First-principles data

We ran optB88-vdW//r2SCAN+rVV10 on the reaction O-H* + HfCp(NMe2)3 → O-Hf(NMe2)3* + CpH (HfCp(NMe2)3 = (cyclopentadienyl)tris(dimethylamido)hafnium) on hydroxylated monoclinic HfO2(-111) surface with 2.3 terminal and 2.3 bridging OH groups per nm² (1.31 nm² supercell) (remark: r2SCAN+rVV10 missed its lab check on barriers; a lower path may exist) and found that its activation barrier relative to the adsorbed state is 0.97 eV and its transition-state energy relative to the separated reactants is -0.43 eV.

We ran transition-state theory on rev-vdW-DF2//r2SCAN+rVV10 on the reaction WOCl4 → WOCl3* + Cl* at a full inhibitor layer of aniline (bound by aniline → C6H6N* + ½ H2; 2.7 per nm²), less one molecule per cell, on bare W(110) (1.48 nm² cell, gas at 10 Pa) (remark: not checked against measurements; an unconfirmed saddle; with estimated vibrations) and found that its log10(k/s⁻¹) from the adsorbed state at 400 °C is 12.6.

We ran r2SCAN+rVV10 on the reaction Ru(EtCp)(NC4H4) → C11H12NRu* + H* (by C-H scission; Ru(EtCp)(NC4H4) = (ethylcyclopentadienyl)(pyrrolyl)ruthenium) at a full inhibitor layer of aniline (bound by aniline → C6H6N* + ½ H2; 5.4 per nm²), less one molecule per cell, on Cu(111) (clean surface) (1.48 nm² supercell) (remark: not checked against measurements) and found that its reaction energy to the adsorbed products, relative to the separated reactants is 1.00 eV.

When bis(ethylcyclopentadienyl)ruthenium adsorbed on (110) face of molybdenum with a half monolayer of atomic oxygen adsorbed in threefold hollow positions (2×1 periodicity) (1.12 nm² supercell) is calculated with RPBE//r2SCAN+rVV10 (remark: not checked against measurements), the energy of molecular adsorption, with negative values meaning bound is 0.53 eV.